Simulation summary

PbTiAlSnO6 in Pm | DFT (LDA) (remark: doubtful: it includes the strain energy of another functional's geometry) | formation energy -2.45 eV per atom